According to r2SCAN, hexagonal SrY3 in P-6m2 has an EFG asymmetry (Sr) of 0.00.
At the r2SCAN with spin–orbit coupling level, electrons in Ba2Sn in Pnma (remark: The undoped crystal's own electrons and holes change the coefficient by 10 μV/K or more up to 10¹⁹ per cm³ at 600 K and up to 10¹⁹ at 900 K, and the second set's often at heavier doping and lower temperature too. Those values hang on the gap, and on giving electrons and holes the same relaxation time. r2SCAN usually makes a gap too narrow. HSE06 gives these bands a gap of 0.38 eV) shows a maximum PF/τ at 900 K with a Seebeck coefficient of at least 100 μV/K in magnitude of 21 ×10¹⁰ W/(m K² s).
According to r2SCAN, amorphous Al0.8Si0.2O1.6 on SiGe (remark: a learned potential made the glass; this method failed its lab check) has a dielectric film density of 2.727 g cm⁻³ and an optical permittivity of the dielectric of 2.516.
At the HSE06 with spin–orbit coupling level, hexagonal SrAgAs in P63/mmc shows a number density of carriers of each sign without doping at 300 K of 1.4e+15 per cm³, a number density of carriers of each sign without doping at 600 K of 1.2e+17 per cm³ and a number density of carriers of each sign without doping at 900 K of 8.9e+17 per cm³.
According to r2SCAN with spin–orbit coupling, orthorhombic TiV2Co in Immm has a titanium orbital moment m_orb for S ∥ a of -0.009 μB, a cobalt orbital moment m_orb for S ∥ a of 0.038 μB, a local orbital moment on Ti for spin quantisation along the c axis of -0.012 μB and a local orbital moment on Co for spin quantisation along the c axis of 0.038 μB.
At the r2SCAN+rVV10 shifted to the HSE06 gap level, monoclinic CsGeH in P21/m shows an α_direct at λ = 589 nm of 19 per μm.
According to r2SCAN+rVV10, La2N in R-3m has an average QTAIM charge of La of 0.92 e and an average QTAIM charge of N of -1.83 e.
At the r2SCAN level, monoclinic LaNb4S8 in C2/m shows an enthalpy of formation of -1.47 eV/atom.
At the DD-RSH-CAM level, O vacancy in LiNbO2 in P63/mmc shows a (1-/2-) CTL below the CBM of 0.30 eV.
At the r2SCAN with HSE06 band edges level, a germanium dopant on an antimony site (GeSb) in rhombohedral CsSbF6 in R-3 (in the growth regime where the defect forms most readily) (remark: further charges may be stable) shows a defect formation energy of the 0 charge state for EF at the valence band edge of 0.29 eV.
According to r2SCAN with spin–orbit coupling, tetragonal Zr2CrIr2CuAl2 in P-4m2 has a local orbital moment on Zr for spin quantisation along the c axis of -0.018 μB, a local orbital moment on Cr for spin quantisation along the c axis of 0.024 μB, a local orbital moment on Al for spin quantisation along the c axis of -0.002 μB, a zirconium orbital moment m_orb for S ∥ a of -0.022 μB and a chromium orbital moment m_orb for S ∥ a of 0.007 μB.
According to r2SCAN with spin–orbit coupling, valence-band holes in monoclinic LiY3Si2O8F2 in C2/c (remark: The holes are so heavy that they may hop rather than move in bands, which the calculation assumes) has a maximum power factor divided by relaxation time at 300 K of 9.0 ×10¹⁰ W/(m K² s), a maximum power factor divided by relaxation time at 600 K of 11 ×10¹⁰ W/(m K² s) and a maximum power factor divided by relaxation time at 900 K of 12 ×10¹⁰ W/(m K² s).
At the r2SCAN level, the neutral aluminum vacancy (VAl) in L21 Co2TaAl (Al-rich chemical potentials) (remark: ends as Co on Al's site beside a vacancy of Co) shows a change in total magnetization of -1 μB.
At the r2SCAN level, Sr2ScGaS5 in Cmc21 shows an RMS atomic displacement (Sr, a axis, 298 K) of 0.085 Å, an rms displacement of Sr along the b axis at 298 K of 0.114 Å, a r.m.s. amplitude of thermal vibration of Sr along the c-axis at T = 298 K of 0.110 Å, an RMS atomic displacement (Sc, a axis, 298 K) of 0.084 Å, an rms displacement of Sc along the b axis at 298 K of 0.092 Å and a r.m.s. amplitude of thermal vibration of Sc along the c-axis at T = 298 K of 0.093 Å.
At the r2SCAN with spin–orbit coupling level, electron carriers in monoclinic K2TiHF7 in P21/m (remark: The electrons are so heavy that they may hop rather than move in bands, which the calculation assumes) shows a maximum power factor divided by relaxation time at 300 K of 1.6 ×10¹⁰ W/(m K² s).
At the r2SCAN with HSE06 band edges level, a niobium dopant on a hafnium site (NbHf) in cotunnite HfO2 in Pnma (in the growth regime where the defect forms most readily) (remark: further charges may be stable) shows a defect formation energy of the +1 charge state for EF at the valence band edge of -2.72 eV, a defect formation energy of the 0 charge state for EF at the valence band edge of 1.10 eV, a defect formation energy of the -1 charge state for EF at the valence band edge of 5.33 eV, a defect formation energy of the -2 charge state for EF at the valence band edge of 10.67 eV and a defect formation energy of the -3 charge state for EF at the valence band edge of 16.29 eV.
At the r2SCAN level, rhombohedral Sc6AtO12 in R-3 shows an in-plane (ab) electron effective mass of 48 mₑ and a me* along c of 34 mₑ.
According to r2SCAN, RuRhPt in Imm2 has an EFG asymmetry (Ru) of 0.40 and an EFG asymmetry (Rh) of 0.25.
At the DD-RSH-CAM level, a sulfur dopant on a phosphorus site (SP) in monoclinic IrSbP in P21/c (remark: further charges may be stable) shows a (1+/1-) CTL above the VBM of 0.77 eV and a (1+/1-) CTL below the CBM of 0.44 eV.
According to r2SCAN, Rb2CoTe3O12 in R-3m has a nearest-neighbour Co–O distance of 1.86 Å, a nearest-neighbour Te–O distance of 1.88 Å and a nearest-neighbour Rb–O distance of 3.00 Å.
At the r2SCAN with spin–orbit coupling level, monoclinic Li2CrTiSe4 in P2/m shows a Cr orbital moment for magnetization along [203] of 0.003 μB, a Ti orbital moment for magnetization along [203] of -0.024 μB, a m_orb(Cr) for M ∥ b of 0.002 μB and a m_orb(Ti) for M ∥ b of -0.012 μB.
At the r2SCAN with spin–orbit coupling level, tetragonal Mn3Al5 in I4/mmm shows a magnetocrystalline anisotropy energy per unit volume of 0.14 MJ/m³, a magnetic anisotropy energy (MAE) of 0.033 meV per magnetic atom, a μ₀H_a of 1.2 T, a hardness parameter κ of 1.45 and an upper limit of the energy product of 16 kJ/m³.
According to r2SCAN, LaScPt2Si2 in P-3m1 has a Pt-site Vzz of 28.4 ×10²¹ V/m² and an EFG asymmetry (Pt) of 0.00.
According to r2SCAN+rVV10 shifted to the HSE06 gap, monoclinic CsTlCuCl4 in P21/m has an α_direct at λ = 589 nm of 9.0 per μm.
According to r2SCAN, orthorhombic Ru3Al2B2 in Cmmm has a lowest plasmon energy ħω_pl of 23.90 eV and a hyperbolic bandwidth of 0.00 eV.
According to r2SCAN, Sc6ZnSn2 in P-62m has a magnetic Curie temperature of 482 K, a spin-wave stiffness coefficient of 863 meV Å² and an exchange constant A of 7.8 pJ/m.
According to r2SCAN, Hf3IrCu2Al3 in P-62m has an EFG asymmetry (Hf) of 0.21, an Ir-site Vzz of -14.1 ×10²¹ V/m² and an EFG asymmetry (Ir) of 0.00.
At the r2SCAN with HSE06 band edges level, W on Ta's site in BaTa2O6 in P-31m shows a ZPL (h⁺ capture at q = 0) of 3.98 eV, a Franck–Condon relaxation energy on hole trapping by the 0 charge state of 1.05 eV, an average vibrational quantum for hole capture by a center of charge 0 of 75 meV, a lower limit on the Huang–Rhys factor for hole capture by a center of charge 0 of 14.1, a classical energy barrier for hole capture by multiphonon emission at charge 0 of 2.03 eV and an Eem (radiative h⁺ capture, initial charge 0) of 2.93 eV.
At the r2SCAN+rVV10 level, the 197Au Mössbauer spectrum of K2BiAuCl6 in P1 shows a gold quadrupole splitting Δ of -3.85 mm/s, an Au-site Vzz of -36.2 ×10²¹ V/m² and an EFG asymmetry (Au) of 0.16.
According to r2SCAN, orthorhombic Mg14CoVO16 in Pmmm has a min. magnon speed of 0.81 km/s.
At the r2SCAN with spin–orbit coupling level, cubic TiCoRhAl in F-43m shows a local orbital moment on Co for spin quantisation along the c axis of 0.039 μB, a local orbital moment on Rh for spin quantisation along the c axis of 0.010 μB and a cobalt orbital moment m_orb for S ∥ a of 0.039 μB.
According to r2SCAN with spin–orbit coupling, tetragonal TaNiIrAl in I-4m2 has a local orbital moment on Ta for spin quantisation along the c axis of 0.000 μB, a local orbital moment on Ir for spin quantisation along the c axis of 0.033 μB and an iridium orbital moment m_orb for S ∥ a of 0.007 μB.